PET-OMat-S (machine-learned potential) gives Ti2MoHfO8 in No. 3 (remark: without LO-TO splitting) a highest optical phonon frequency at Γ of 778 cm^-1.
r2SCAN gives GeSiCSn in No. 25 an electronic DOS in a window of about ±0.2 eV centered on the Fermi energy of 0.269 states/eV per atom and a ⟨vF⟩ of 8.498 10⁵ m/s.
PBE gives aluminium nitride (AlN) (applied [0001]–[1-100] shear of +3.6%) a static dielectric constant ε0 of 8.8. In the lab, unstrained AlN (P63mc) shows a static permittivity of 8.8 (298 K).
LDA predicts that GaInCu2Se4 in No. 82 has a mean atomic volume of 22.4 Å^3/atom.
LDA predicts that WC-type tungsten mononitride (-1.5% (0001) biaxial strain) has a min. optical phonon freq. at Γ (imag. as negative) of 501.4 cm^-1.
PBE0@PBE predicts that SnSSe in No. 156 (-1.2% (0001) biaxial strain) has a calculated minimum direct band gap of 2.165 eV.
LDA predicts that ZrTi2S3Se3 in No. 156 (+3% uniaxial strain parallel to [1-100]) (remark: doubtful) has an electronic DOS in a window of about ±0.2 eV centered on the Fermi energy of 0.229 states/eV per atom.
MS2 predicts that AuPb4 in Ccce (started as Ccce) has an electronic DOS in a window of about ±0.2 eV centered on the Fermi energy of 0.477 states/eV per atom.
PET-OMat-S (machine-learned potential) gives InAgKCsCl6 in No. 131 an arithmetic mean of the Voigt and Reuss shear moduli of 7.91 GPa, an E_Hill of 21.16 GPa, a maximum zone-centre phonon frequency ω_max of the modelled cell of 272.6 cm^-1, an energy relative to the ordered F-43m structure of 15.81 meV per atom, a ν (Hill average) of 0.338 and an isotropic aggregate VP of 3.106 km/s.
PBE gives AlBAsSb in No. 160 (+0.75% (0001) biaxial strain) an electronic DOS in a window of about ±0.2 eV centered on the Fermi energy of 0.176 states/eV per atom, a ⟨vF⟩ of 3.774 10⁵ m/s, an energy relative to the unstrained structure of 0.676 meV per atom and a direction-averaged in-plane stress σip (positive for tension) of 0.668 GPa.
PBE0@PBE predicts that In2BP2As in Imm2 has a calculated minimum direct band gap of 1.894 eV.
PBE+D3(BJ) gives antifluorite dilithium selenide in No. 225 a bulk modulus K of 39 GPa.